Simulation summary

FeBaO₂F (P4/mmm); GGA-PBE; magnetic moment: 0.00 μB/atom
SnUMnO₆ (P312); r2SCAN+U; magnetic moment: 0.56 μB/atom
CsICl2 (R-3m); r²SCAN; magnetic moment: 0.00 μB/atom
Pt₃CaGe₂ (Imma); r²SCAN; magnetic moment: 0.00 μB/atom
Ni₂F₇ (Imma); r2SCAN+U; magnetic moment: 0.11 μB/atom
Al₂Cu₂Eu (I4/mmm); r²SCAN; magnetic moment: 0.00 μB/atom
CaMoO3 (P21/c); r2SCAN+U; magnetic moment: 0.00 μB/atom
rock-salt YSe (Fm3̄m); r2SCAN+rVV10; magnetic moment: 0.00 μB/atom
FeRb₃Cl₅ (I422); r2SCAN+U+rVV10 (remark: the magnetic order is undecided); magnetic moment: 0.00 μB/atom
Cu₃PSeS₃ (P2₁); r2SCAN+rVV10; magnetic moment: 0.00 μB/atom
TiAg₂Cs₂S₄ (P4₂/mcm); GGA-PBE; magnetic moment: 0.00 μB/atom
RuCsO₃ (Pbcm); r²SCAN; magnetic moment: 0.60 μB/atom
AuK₂CsO (I4/mcm); r2SCAN+rVV10; magnetic moment: 0.00 μB/atom
Ga₂Rh₂Ce (P4/nmm); GGA-PBE; magnetic moment: 0.16 μB/atom
SnIr₂Mg₂ (P4/mbm); r²SCAN; magnetic moment: 0.00 μB/atom
Pt₂YLu₂ (Pnma); r²SCAN; magnetic moment: 0.00 μB/atom
ordered KBr₀.₅Cl₀.₅ (R3m); HSEsol; magnetic moment: 0.00 μB/atom
ordered CaBr₀.₅Cl₁.₅ (P2₁/m); r2SCAN+rVV10; magnetic moment: 0.00 μB/atom
RuPbO₃ (Imma); r²SCAN; magnetic moment: 0.40 μB/atom
TiScMnO₄ (C2/m); r2SCAN+U; magnetic moment: 0.00 μB/atom
CaFeO2 (I41/amd); r2SCAN+U (remark: the magnetic order is undecided); magnetic moment: 1.00 μB/atom
Ti₆CSb₂N (Fm3̄m); GGA-PBE; magnetic moment: 0.36 μB/atom
Ca₂AgTlO₄ (Cmmm); r²SCAN; magnetic moment: 0.00 μB/atom
NiK₂Br₆ (P2₁/c); r2SCAN+rVV10; magnetic moment: 0.00 μB/atom
SnFeSr₂O₆ (R3̄); r2SCAN+U; magnetic moment: 0.40 μB/atom
FeMnGe (P4/nmm); r²SCAN; magnetic moment: 1.84 μB/atom
FeBiO₄ (I4₁md); r2SCAN+U; magnetic moment: 0.00 μB/atom
La₂IBr₂ (C2/m); HSEsol; magnetic moment: 0.00 μB/atom
FeSr₂O₃Cl (P4/nmm); r2SCAN+rVV10; magnetic moment: 0.00 μB/atom
CrNa₄Se₂Br₃ (R3̄m); r²SCAN (remark: the magnetic order is undecided); magnetic moment: 0.00 μB/atom
V₂BaH₆ (Fd3̄m); r²SCAN; magnetic moment: 0.00 μB/atom
MgTe (Pm-3n); GGA-PBE; magnetic moment: 0.00 μB/atom